First-principles data

formula	space group	case	method	result
LaScO₃ (lanthanum scandate)	P3m1	-	GGA-PBEsol	hole eff. mass (directional harmonic avg.) 2.002 m₀
YBiO₂Se	Cmcm	+1.2% biaxial strain in the (100) plane	r²SCAN	hole eff. mass (directional harmonic avg.) 0.631 m₀; E_strained − E_unstrained 2.627 meV/atom; mean biaxial stress (tension positive) 1.916 GPa